Task: estimate the HSE06 result for CuAl7 [Pmmm].
Answer: formation energy from the elements 0.0 eV per atom